Calculations on the gas-phase ion-pair formation e⁻ + BH3(OMe2) → BH2(OMe2)⁺ + H⁻ + e⁻ with B2GP-PLYP-D3(BJ)//ωB97X-D3(BJ) (remark: not checked against measurements) yield a thermochemical onset at 0 K of 8.65 eV. Calculations on Hf3Si2 (P4/mbm) (at the r2SCAN equilibrium geometry) with PBEsol + Boltzmann transport with a constant mean free path (remark: not checked against measurements) yield a transverse orbital magnetoresistance ratio averaged over three axes for field times mean free path of 100 T nm of 0.95 %, a transverse orbital magnetoresistance ratio averaged over three axes for field times mean free path of 1000 T nm of 32 %, a longitudinal orbital magnetoresistance Δρ/ρ at Bℓ = 100 T nm, averaged over three axes of 0.40 % and a longitudinal orbital magnetoresistance Δρ/ρ at Bℓ = 1000 T nm, averaged over three axes of 8.8 %. With vdW-DF2, we obtain for WF6(ads) on clean Ta(110) (molecularly adsorbed at 0.81 per nm²) (remark: at best metastable, as a reacted form is lower in r2SCAN+rVV10) a shortest bond from adsorbate F to surface Ta of 2.15 angstrom. With ωB97M-V//r2SCAN+rVV10, we obtain for the reaction O-Hf(MeCp)2(OMe)* → O-HfH(MeCp)2* + H2C=O (β-hydride elimination; following O-H* + Hf(MeCp)2Me(OMe) → O-Hf(MeCp)2(OMe)* + CH4; the grafted Hf is bonded to one O of the surface) on SiO2(101) surface (α-cristobalite) bearing 4.9 OH/nm² as single silanols (surface cell area 1.63 nm²) (remark: not checked against measurements; a lower path may exist) a reaction barrier of 2.77 eV and a reverse barrier from the adsorbed products of 0.47 eV. With LDA, we obtain for polar orthorhombic (Pca21) ZrO2 with La on 6.25% of the cation sites and F on 3.12% of the anion sites (stress-free, one quasi-random Zr30La2O62F2 cell) (remark: not checked against measurements) an ε∞ (mean) of 5.38. With r2SCAN-D4//ωB97X-D3(BJ), we obtain for the gas-phase dissociative ionization e⁻ + SnCl3(dmae) → SnCl3 + dmae⁺ (rearranged) + 2 e⁻ (dmae: 2-dimethylaminoethoxo) (remark: not checked against measurements) a thermochemical onset at 0 K of 8.52 eV. Calculations on monoclinic (P21/c) ZrO2 with Ba on 6.25% of the cation sites and compensating vacancies on 3.12% of the O sites (clamped to the polar phase's (001) plane at -2% biaxial strain, in its own lowest orientation, one quasi-random Zr30Ba2O62 cell) with r2SCAN+rVV10 yield a Ba effective coordination number of 5.9, a mean bond distance of Ba to its bonded neighbours of 2.571 angstrom, a Zr effective coordination number of 6.4, a mean bond distance of Zr to its bonded neighbours of 2.121 angstrom, an O effective coordination number of 3.2 and a mean bond distance of O to its bonded neighbours of 2.122 angstrom. With r2SCAN on HSE06 geometries, we obtain for a Si vacancy in zircon-type HfSiO4 (charge +1, spin 3/2, about Cs symmetry, nucleus: O with 1 Si at 1.63 Å and 2 Hf at 2.15 to 2.31 Å, 2.19 Å from the atom with the most spin) (remark: this charge is never the stable one; a lower, rearranged state exists; the state is in doubt; the ground state is unsure) a site spin magnetisation (Voronoi-cell integration) of 0.109 electrons. Calculations on an ordered monolayer of the carboxylic acid C7H6O2 (R-COOH → RCOO* + ½ H2, R = phenyl) on clean copper (111) surface (molecular coverage 3.64 nm⁻², 1 per periodic cell) with BEEF-vdW on rev-vdW-DF2 geometries (remark: not checked against measurements) yield a reaction energy per molecule relative to the uncoated surface and gas-phase molecules (negative = favorable) of -0.67 eV and a work function Φ of the uncoated substrate of 4.98 eV. With r2SCAN, we obtain for a suspended 1.06 nm diameter [0001]-oriented nanowire of WC (P-6m2) (periodic W12C12 cell of 24 atoms, current parallel to the wire at 300 K, weighted by atomic-sphere projections) (remark: magnetic here, unlike the bulk, perhaps spuriously; functionals differ widely on its moments) a ballistic conductance fraction at undercoordinated sites of 67.0 %. With HSE06 on r2SCAN geometries, we obtain for ZnO (P63mc) with Si on 2.78% of the Zn sites (1.2×10²¹ cm⁻³) (periodic array of neutral dopants, at the undoped r2SCAN lattice, no spin-orbit coupling) (remark: not checked against measurements) a ΔE_VBM (doped minus undoped, host cores aligned) of -0.026 eV, a remaining spectral weight at the top of the valence band of 82 %, a proportion of the VBM wavefunction residing on Si of 0.0 %, a dopant-induced CB edge shift (host-core reference) of -0.321 eV, an unfolded weight at the conduction band edge Ec of 98 % and a Si contribution to the conduction band minimum of 1.0 %. Calculations on an In dopant on a B site in zinc-blende BN with r2SCAN (remark: this charge state isn't settled) yield an In–N nearest-neighbour bond length for charge 0 of 1.90 angstrom and an off-center displacement of In (charge state 0) of 0.01 angstrom. Calculations on an O atom (bonded to 2 In and 1 Ga; 2.96 Å from the defect) at an O vacancy (charge 0; the missing O was bonded to 4 In; nearest metals In at 1.9 Å, In at 2.1 Å, In at 2.2 Å, Ga at 3.3 Å and In at 3.6 Å) in a-InGaO (In:Ga = 1:2) with LAK on r2SCAN geometries (remark: such values missed their lab check; a learned potential made the glass) yield a ¹⁷O quadrupole coupling C_Q (eQV_zz/h) of 3.66 MHz. Calculations on Al/V co-doped tetragonal ZrO2 (P42/nmc) with 6.25% Al and 6.25% V on the cation sites (0 GPa, Zr28Al2V2O64 quasirandom supercell, single configuration) with r2SCAN+rVV10 (remark: the tetragonal cell is distorted, and is tetragonal only on average) yield an Al effective coordination number of 4.9, a mean bond distance of Al to its bonded neighbours of 1.873 angstrom, a Zr effective coordination number of 6.6, a mean bond distance of Zr to its bonded neighbours of 2.142 angstrom, a V effective coordination number of 4.0 and a mean bond distance of V to its bonded neighbours of 1.734 angstrom. With r2SCAN, we obtain for an O atom (bonded to 1 In, 1 Ga and 2 Zn; 2.65 Å from the defect) at an O vacancy holding one H (charge -1; as H on metal; the missing O was bonded to 1 In and 2 Ga; nearest metals Ga at 1.5 Å, In at 1.6 Å, Ga at 2.3 Å, Ga at 3.3 Å and Zn at 3.6 Å) in amorphous In-Ga-Zn oxide (In:Ga:Zn = 1:4:1) (remark: such values missed their lab check; a learned potential made the glass; metals trap two of the electrons, and in HSE06 such forms are almost never as stable as charge +1) a ¹⁷O quadrupole coupling C_Q (eQV_zz/h) of 2.29 MHz and a ηQ of 0.54. Calculations on an In atom (bonded to 5 O at 2.07 to 2.28 Å) in low-density non-crystalline InGaZnO4 (mass density 5.53 g/cm³) (undefected host, quenched structure no. 2) with LAK on r2SCAN geometries (remark: such values missed their lab check, which had only other elements; a learned potential made the glass; the sign means little, as η is near 1) yield a ¹¹⁵In nuclear quadrupole coupling constant (C_Q) of -96 MHz.